transition-state theory on ωB97M-V//r2SCAN+rVV10 predicts that the reaction OH* + aniline → NHPh* + H2O (surface group's replacement) on hydroxylated monoclinic ZrO2(-111), with 4.5 bridging OH per nm² (1.33 nm² cell) (remark: not checked against measurements; the barrier may be largely the molecule's release from another site; the product isn't quite the equation's; the products lie above the transition state) has a log10 of the rate coefficient in s⁻¹ for crossing the barrier out of the adsorbed state at 100 °C of 9.3, a log10 of the rate coefficient in s⁻¹ for crossing the barrier out of the adsorbed state at 200 °C of 10.0, a log10 of the rate coefficient in s⁻¹ for crossing the barrier out of the adsorbed state at 300 °C of 10.4 and a log10 of the rate coefficient in s⁻¹ for crossing the barrier out of the adsorbed state at 400 °C of 10.7.
ωB97M-V//r2SCAN+rVV10 gives the reaction Zr(Me2amd)* + H(Me2amd)(g) → Zr(Me2amd)2* + H* (on O) (Me2amd = N,N'-dimethylacetamidinate) at a top Zr atom (originally bonded to 6 O) on bare (-111) surface of monoclinic ZrO2 (periodic surface cell, 1.33 nm² in area) (remark: not checked against measurements; a state may be metastable) a ligand uptake energy (negative = exothermic) of -1.04 eV.
rev-vdW-DF2 gives the band of the Si-N stretch of NH2 bonded to Hf and Si (mixed with the motion of the slab's own bonds; 2 modes per cell) at the reacting site after the step N-H* + HfCl4 → N-HfCl3* + HCl on α-cristobalite SiO2(101) with 4.9 NH2 per nm² (1.6 nm² cell) (remark: one of several forms of this termination; the product may have lower forms) a mean bond distance of the stretching bonds of 1.752 angstrom.
LAK on r2SCAN+rVV10 geometries predicts that niobium-doped 2H-WSe2 (P63/mmc) at a doping level of 6.7×10²⁰ atoms/cm³ (4.17% W-site substitution) (layered bulk, neutral dopants in a periodic supercell, undoped r2SCAN+rVV10 lattice parameters, without SOC) (remark: not checked against measurements) has a doped-to-undoped band velocity ratio at the Fermi surface, corrected for supercell band folding of 0.96, a fraction of spectral weight remaining in the unfolded band at the Fermi surface (FS) of 86 %, a relative Nb weight in the band's Fermi-surface states of 6.7 % and a replaced-atom character of the undoped band at the Fermi surface of 3.1 %.
r2SCAN molecular dynamics gives one impact of a neutral 15 eV Ar atom on W(110) without adsorbates (impact along the surface normal, target point offset 0.1 Å from the center of the largest top-layer opening, initial lateral distances 1.57 and 1.73 Å to top W atoms, substrate temperature 0 K, depths referenced to the highest host atom, positive inward) (remark: one trajectory, not a mean) an Ek(slab) after 1.3 fs of 0.00 eV, an Ek(slab) after 8.9 fs of 0.00 eV, an Ek(slab) after 16.6 fs of 0.00 eV, an Ek(slab) after 24.5 fs of 0.01 eV, an Ek(slab) after 33 fs of 0.08 eV and an Ek(slab) after 44.5 fs of 1.42 eV.
DFT-r2SCAN gives (100) cleavage of cubic TaC (Fm-3m) (both surfaces Ta–C terminated, initial interplanar distance 2.23 Å at the cleavage plane) a cohesive stress at a rigid separation of 1.05 Å of 18.3 GPa, a cohesive stress at a rigid separation of 1.4 Å of 10.6 GPa, a cohesive stress at a rigid separation of 1.9 Å of 5.14 GPa, a cohesive stress at a rigid separation of 2.6 Å of 2.40 GPa and a cohesive stress at a rigid separation of 3.6 Å of 0.86 GPa.
rev-vdW-DF2//r2SCAN+rVV10 gives the reaction O-H* + MoOF4 → O-MoOF3* + HF on amorphous TiO2 with 4.1 OH per nm² (1.46 nm² cell) (remark: r2SCAN+rVV10 missed its lab check on barriers; one patch of a glass that a learned potential made) a reaction barrier from the adsorbed state of 0.55 eV and an apparent barrier (transition state vs. separated reactants) of -0.58 eV.
DFT-r2SCAN predicts that N_O with added F near the a-Al2O3/a-InGaZnO4 interface (0.2 Å deep in a-InGaZnO4, measured from interface 1) (remark: one site in one model; a metastable level in HSE06; the glass itself may hold the carrier; the same calculation in HSE06 missed its lab check) has a 0/-1 trap level above the valence band edge of amorphous InGaZnO4 of 1.48 eV.
ωB97M-V//ωB97X-D3(BJ) predicts that the fragmentation of gaseous GaBr3⁺ to GaBr2⁺ and a neutral Br atom (remark: not checked against measurements) has a dissociation energy at 0 K of 0.84 eV.
B2GP-PLYP-D3(BJ)//ωB97X-D3(BJ) gives gaseous Al(vinyl) (name: vinylaluminium) (remark: not checked against measurements; more diffuse functions might bind the anion more; the ion is at best metastable) an adiabatic EA of 0.07 eV and an anion vertical detachment energy of 0.09 eV.
r2SCAN+rVV10 predicts that the etch step (*Cl)2(*OH)3InCl → the surface without it + InCl3(g) (InCl3 leaving; once the site has reacted with 3 HCl) on clean surface of amorphous InGaZnO4 (periodic surface cell, 1.16 nm² in area) (remark: one patch of a glass that a learned potential made) has a zero-point vibrational energy correction to the reaction energy, final state the separated products of -0.04 eV.
HSE06 on r2SCAN+rVV10 geometries gives Gd- and Ta-codoped o-ZrO2 (Pca2₁), Gd at 6.25% and Ta at 6.25% of the cation sublattice (zero stress, one Zr28Gd2Ta2O64 SQS supercell, coherent switching path through the t-phase) (remark: 4f levels left out) a calculated band gap Eg (at the transition state) of 5.43 eV.
r2SCAN+rVV10 predicts that atomically adsorbed chlorine on bare α-Al2O3(0001) (surface coverage 0.73 /nm²) (remark: not checked against measurements; the gap nearly closes, so it's sensitive to the cell and method) has an adsorption energy, negative when adsorption is favourable of -1.90 eV and a binding energy relative to ½ Cl2 (negative = more stable than ½ Cl2) of -0.59 eV.
HSE06 on r2SCAN+rVV10 geometries predicts that polar orthorhombic (Pca21) ZrO2 with Si on 6.25% of the cation sites ((001) film at -1% biaxial strain, one quasi-random Zr30Si2O64 cell, uniform polarization reversal with oxygen crossing the cation planes, through Pbcm) (remark: not checked against measurements) has a ferroelectric switching barrier of 193.8 meV per formula unit.
LAK on r2SCAN geometries predicts that a Zn atom (neighbours O at 1.88, 1.90, 1.94 and 2.22 Å; H at 1.85 Å; nearest metal Zn at 2.88 Å; 1.85 Å from the defect) at interstitial H (charge 0; as H on metal; nearest metals Zn at 1.8 Å, Zn at 1.8 Å, In at 3.6 Å, In at 3.6 Å and Zn at 3.6 Å) in In-Zn-O in the amorphous phase (In:Zn at. ratio 1:1) (remark: a learned potential made the glass; the isotropic part lacks core polarization; this form is never the stable one in HSE06) has a ⁶⁷Zn isotropic hf coupling of -44.4 MHz, a ⁶⁷Zn hyperfine tensor eigenvalue closest to zero of -27.6 MHz, an intermediate-magnitude principal value of the ⁶⁷Zn hyperfine tensor of -49.4 MHz and a ⁶⁷Zn hyperfine principal value (largest in magnitude) of -56.3 MHz.
detailed balance with unit sticking on rev-vdW-DF2 gives CH2CCH2 adsorbed on Ru(0001) (remark: this method missed its lab check on binding energies) a log10 of the desorption rate constant in s⁻¹ at 200 °C of -9.7, a log10 of the desorption rate constant in s⁻¹ at 300 °C of -5.0 and a log10 of the desorption rate constant in s⁻¹ at 400 °C of -1.7.
rev-vdW-DF2 gives SiCl2F2(ads) on Mo3Si(110) with Si termination a change in zero-point energy upon adsorption of 0.02 eV, a q_Bader(ads) of -0.05 e, a Δφ on adsorption at 1.35 nm² per adsorbate of -0.03 eV and a highest harmonic wavenumber of the adsorbate of 945 1/cm.
HSE06 (relaxed in HSE06) gives interstitial F in amorphous Ga-Zn oxide (Ga:Zn = 1:5) (at a site where it rests at charge -1 as a fluoride ion, with F bonded to Zn at 2.01 Å, Zn at 2.09 Å, Zn at 2.14 Å, Fermi level at the conduction band minimum, against ½F2) (remark: a learned potential made the glass; not checked against measurements; one site in one model) an E_form, charge state -1 of -3.37 eV.
r2SCAN-D4//ωB97X-D3(BJ) gives electron-impact dissociative attachment of AlH3(OH2) gas forming AlH2(OH2) and H⁻ (remark: not checked against measurements) a 0 K thermochemical threshold energy of 2.87 eV.
r2SCAN+rVV10 gives the reaction Cl(g) → Cl(surface) on initially bare InP(110), after adsorbing 16.3 Cl per nm² (1.47 nm² cell) (remark: this method missed its lab check on metals; a rebuilt layer, which a real surface needn't reach) a mean reaction energy between zero coverage and this coverage of -2.92 eV.
r2SCAN+rVV10//rev-vdW-DF2 gives the reaction CHC* → C2* + H* on Rh(111) (remark: the same calculation in rev-vdW-DF2 missed its lab check; the slab's lower magnetic state isn't used) an activation energy (Ea) relative to the adsorbed reactant state of 1.31 eV.
r2SCAN-D4//rev-vdW-DF2 predicts that solid Ir(C7H5O2)(CO)2 (C7H5O2 has SMILES O=c1cccccc1[O-]) (molecular crystal, sp. gr. P21/c, Z(primitive) = 4, assumed isotypic with the Rh analogue) (remark: the same calculation in rev-vdW-DF2 missed its lab check on differences between like compounds) has an electronic energy change on sublimation (no vibrational terms) of 114.4 kJ mol⁻¹, a latent heat of sublimation at 298 K, estimated by subtracting 2RT from the static energy of 109.4 kJ mol⁻¹ and a D4 dispersion contribution to the static sublimation energy of 62.1 kJ mol⁻¹.
rev-vdW-DF2 predicts that Al–ligand bond scission in adsorbed Al(N(CH3)2)3Cl yielding surface-bound Al(N(CH3)2)2Cl and N(CH3)2 fragments on Al/Rh-terminated RhAl(110) (remark: this method puts whole depositions too far uphill) has a reaction energy at infinite separation of the adsorbed species of -0.44 eV.
r2SCAN+rVV10 on r2SCAN geometries predicts that an extra Mg atom in amorphous fluorosilicate glass (SiOF) with 7% F (averaged over the lowest-energy site in each cell) (remark: not checked against measurements; the glass is a bond-switching model) has a (+2/0) CTL above the VBM of 3.69 eV.
DFT (LDA) gives a parallel bilayer of WS2 sliding from AbA BcB to AbA CaC stacking (under a vertical pressure of 8 GPa, sites lettered from the bottom, anions in capitals) (remark: not checked against measurements) a lattice parameter fixed to that of the isolated monolayer of 3.131 angstrom, a change in the electrostatic potential step (top vacuum minus bottom vacuum) of 345.7 mV, a 2D ferroelectric polarization (half the magnitude of the out-of-plane dipole change per area on switching) of 1.531 pC/m, a sliding barrier ΔE of 66.80 meV per unit cell, an activation energy per unit area for layer sliding of 7.868 meV/Å² and a critical shear stress for interlayer sliding of 2180 MPa.
r2SCAN ΔSCF predicts that a pair made of a C interstitial and a C interstitial in 4H-SiC (P6_3mc) (4H polytype, charge 0, on the C site with 4 Si at 1.88 to 1.90 Å, atom: Si with 5 C at 1.71 to 2.16 Å, 1.7 Å from the defect) (remark: such values missed their lab check; the frozen core may make Si's shifts 10 to 20% too large) has a Si 2p BE shift referenced to the same crystallographic site in the pristine host of -0.89 eV, a Si 2p XPS chemical shift vs. the mean of all silicon sites in the defect-free crystal of -0.87 eV, an initial-state contribution to the Si 2p core-level shift relative to the same site in the perfect crystal of -0.91 eV and a final-state relaxation contribution to the Si 2p BE shift from the perfect-lattice value at the same site of 0.02 eV.
LC-ωPBE-D3(BJ)/SMD//B3LYP-D4 predicts that Si-Si bond cleavage in Si(OH)3-SiH3 (a cluster model of silicon) by HF2⁻ in aqueous solution (4 additional explicit water molecules, 1 M etchant, associative mechanism) (remark: this method missed its lab check; the change with temperature is unreliable) has a log10 of the per-bond transition state theory rate in s⁻¹ at 80 °C in 1 M etchant of 0.7.
DFT-r2SCAN gives an interstitial N2 molecule in amorphous In-Ga-Zn oxide (In:Ga:Zn = 10:1:1) (charge 0, as an N2 molecule, with N bonded to Zn at 2.26 Å, and N bonded to no metal) (remark: a learned potential made the glass) a r(N–N) of 1.094 angstrom, a highest harmonic wavenumber of the defect with the host atoms frozen of 2385 1/cm and an average net Bader charge on that N of -0.04 e.
HSE06 on r2SCAN geometries gives an O atom (bonded to 2 Ga and 1 Zn; 2.95 Å from the defect) at an O vacancy (charge +2; the missing O was bonded to 1 In, 1 Ga and 1 Zn; nearest metals In at 2.2 Å, Ga at 2.5 Å, Zn at 2.7 Å, Zn at 3.0 Å and Ga at 3.8 Å) in amorphous In-Ga-Zn oxide (In:Ga:Zn = 1:3:2) (remark: such values missed their lab check; a learned potential made the glass; includes a lasting rearrangement of the glass) a ¹⁷O quadrupole coupling C_Q (eQV_zz/h) of 5.58 MHz.
r2SCAN+rVV10//rev-vdW-DF2 gives the loss of one H atom from adsorbed CH3C(CH3)OH to the Ni(111) surface, leaving CH3C(CH2)OH* and H* (remark: not checked against measurements) a reaction energy at infinite separation of the adsorbed species of -0.38 eV.
RPBE//rev-vdW-DF2 gives NH2 adsorbed on PtSi(011) with Si termination (axes b < a < c) (slab area 1.58 × 10⁻¹⁴ cm² per cell) (remark: not checked against measurements) an E_f per adsorbate at 0.6 nm⁻² (average, referenced to NH3(g) and H2(g)) of -0.84 eV, an E_f per adsorbate at 2.5 nm⁻² (average, referenced to NH3(g) and H2(g)) of -0.84 eV and an E_f per adsorbate at 5.1 nm⁻² (average, referenced to NH3(g) and H2(g)) of -0.85 eV.
PBE0-D3(BJ)//ωB97X-D3(BJ) gives the gas-phase dissociative electron attachment e⁻ + SiMe2F(NHSiMe3) → SiMe2F + NHSiMe3⁻ (remark: not checked against measurements) a 0 K thermochemical threshold energy of 3.31 eV.